Calculated properties

LaAuS2 (Pc), Se substitutional on S (Se_S) (next to 2 Au), site fraction 1/16 / r²SCAN+D4 / energy of substitution 0.5 eV